Simulation summary

According to HISS, C20H16Br2 (P-1, triclinic) (-0.75% biaxial strain in the (001) plane) has a theoretical smallest direct gap of 4.675 eV.

According to DFT-r2SCAN, SrPbHgO2Cl2 (Cm, monoclinic) has an electron effective mass of 0.74 electron masses.

According to PBEsol+DMFT, CrRu2MoN4 (P-3m1, trigonal) has a largest lasting moment of a d shell in the paramagnet of 0.583 μB, a largest instantaneous moment of a d shell of 2.030 μB and a mass enhancement of the quasiparticles of 1.357.

According to DFT-HSE06, K4Cu2AsSb (Amm2) (-3% uniaxial strain along [100]) has an electron effective mass of 0.32 electron masses.